RbICl2 (P63/mmc) | r2SCAN+D3(BJ) | electron band mass 1.01 m_0
LaInS3 (Pnma) | r²SCAN | electron band mass 1.15 m_0
Al$_{4}$ZnCdO$_{8}$ (F$\bar{4}$3m) | GGA-PBEsol | electron band mass 0.32 m_0
TiZr$_{2}$S$_{3}$H$_{3}$Cl$_{3}$ (Cm) | HSE06+D3(BJ) | electron band mass 1.35 m_0